Computed values

Q: What does HSE06 give for WMo₃N₂ (No. 25) (-1% uniaxial deformation along [001])?
A: The computed bandgap is 0.00 eV.

Task: estimate the r2SCAN result for Ba₃As₃P₃N₈O₆ (No. 1).
Answer: formation energy per atom -1.38 eV per atom